Q: What does r2SCAN meta-GGA give for ZnGaInO₄ (space group R3m) (-4.5% uniaxial deformation along [112̄0], cell otherwise fixed) (remark: without LO-TO splitting)?
A: The highest optical phonon frequency at Γ is 682 1/cm.

Experiment gives GaAgP2Se6 (α, orthorhombic, Pbca) a band gap of 2.6 eV.
Task: estimate the HSE06+D3(BJ) result for GaAgP₂Se₆ (space group C2).
Answer: theoretical VBM–CBM gap 1.32 eV

Q: What does r2SCAN meta-GGA give for YLiSe₂ (space group P4/mmm) (in the unit cell of LiYS₂)?
A: The nearest-neighbor distance averaged over all atoms is 2.649 angstrom and the mean bond length between the Se site and its 6 nearest neighbours is 2.726 angstrom.

Task: estimate the HSE06 hybrid DFT result for Pb₂La₂S₃OCl₂ (space group Pm).
Answer: mean atomic volume 31.0 Å^3/atom

Q: What does DFT (PBEsol) give for Ga₂TiMg (space group P4/mmm) (remark: without LO-TO splitting)?
A: The highest optical phonon frequency at Γ is 324 1/cm.

Q: What does DFT (PBEsol) give for Ta₂Ca₂BaO₈ (space group R3m)?
A: The heat of formation is -2.93 eV/atom.

Task: estimate the r2SCAN+rVV10 result for Mn₂AsPSe₈ (space group P1̄).
Answer: theoretical density 5.383 g/cm3, nearest-neighbor distance averaged over all atoms 2.469 angstrom, a-axis lattice constant 6.297 angstrom, b lattice parameter 7.083 angstrom, cell length c 7.130 angstrom and mean As–neighbor distance (6 nearest neighbors) 2.583 angstrom

Task: estimate the r2SCAN meta-GGA result for Al₃AgCo₂ (space group P4/mmm).
Answer: mean atomic volume 12.9 Å^3/atom